1. beta-GaN: GGA-PBEsol computed band gap 1.7 eV; vs expt.: band gap 3.3 eV (zincblende, 0 K, direct)
2. cristobalite-type BPO4 (space group I-4), +3% biaxial strain in the (100) plane, other dimensions held: GGA-PBE computed band gap 7.0 eV
3. dolomite (CaMgC2O6): GGA-PBE computed band gap 5.1 eV
4. cubic LiF (space group Fm-3m), at 3 GPa: GW (G0W0 from PBEsol) computed band gap 13.9 eV; vs expt.: LiF (Fm-3m) at ambient pressure: band gap 13.6 eV (direct, at zone centre)
5. CaF2 (space group Fm-3m), -1% biaxial strain in the (111) plane: GW (G0W0 from PBE) computed band gap 10.7 eV; vs expt.: unstrained CaF2 (Fm-3m): band gap 12.0 eV (approximate value)
6. cubic ZnTe, +0.5% biaxial strain in the (111) plane: HSE06@PBE computed band gap 2.1 eV; vs expt.: unstrained ZnTe (F-43m): band gap 2.26 eV (bulk)
7. rock salt NaCl (space group Fm-3m): HSE06@PBE computed band gap 6.5 eV; vs expt.: band gap 8.5 eV (NaCl type)
8. tetragonal NbRu2Al (space group P4/mmm): WC computed band gap 0.0 eV
9. hexagonal ordered Mg0.5Zn0.5O (space group P-6m2), -1% uniaxial strain along [1-100]: HSE06@PBE computed band gap 3.0 eV; vs expt.: Mg0.5Zn0.5O (alloy): band gap 4.5 eV (film)
10. rock salt CdTe: RPBE+SOC computed band gap 0.0 eV; vs expt.: CdTe (cubic, F-43m): band gap 1.45 eV
11. diamond (C), at 9 GPa: HSE06@PBE computed band gap 5.3 eV; vs expt.: C (diamond, Fd-3m) at ambient pressure: band gap 5.33 eV
12. cubic Cs2PbCl6 (space group Fm-3m), +1.2% biaxial strain in the (001) plane: HSE computed band gap 2.5 eV